Simulation summary

[HSE06+D3(BJ)] C18H14O2S2 (P-1), at 2 GPa: theoretical band gap E_g = 1.30 eV
[PET-OMAD-S (machine-learned potential)] Cu₇Al (I4/mmm): enthalpy of formation = -0.09 eV per atom
[HSE12s] ZrMn₆GaSi₅ (P6̄m2): total magnetic moment per atom = 1.77 μB per atom
[PBEsol+DMFT] CuGeF4 (C2/c), at 3 GPa: largest lasting magnetic moment of any d shell in the paramagnetic regime = 0.971 μB, max. d-shell μ_inst = 0.989 μB
[DFT-PBEsol] Au₃I₂ClBr₆ (C2/m): average volume per atom = 30.4 Å^3/atom
[DFT-PBEsol] Na₄AlGa₃O₈ (P1): enthalpy of formation = -2.11 eV per atom
[DFT (r2SCAN)] Mo₂Al₃ (I4/mmm), at 3 GPa: average volume per atom = 15.0 Å^3/atom
[EAM (force field)] W₄Ni (I4/m): G_VRH = 118.9 GPa, Young's modulus (Voigt–Reuss–Hill average) = 303.7 GPa, elastic constant C11 = 370.0 GPa, elastic constant C12 = 138.1 GPa, elastic constant C13 = 157.1 GPa, elastic constant C33 = 405.8 GPa
[DFT (r2SCAN)] BeAg₂SiTe₄ (I4̄2m): enthalpy of formation = -0.14 eV per atom
[DFT (r2SCAN)] Cd₄HfGeO₈ (C2/m) (remark: doubtful): reciprocal of the direction-averaged inverse hole effective mass = 2.095 mₑ
[DFT-PBEsol] Rb₂AgAuH₆ (I4/mmm): elastic constant C33 = 30.52 GPa, elastic constant C44 = 14.92 GPa, Poisson's ratio ν_H in the Hill approximation = 0.224, v_L (polycrystal) = 2.529 km/s, v_t (polycrystal) = 1.508 km/s, Debye temperature (elastic) = 201.1 K
[hybrid DFT (HSE06)] Mg3SnPb2As3Sb3 (Cm): enthalpy of formation = -0.22 eV per atom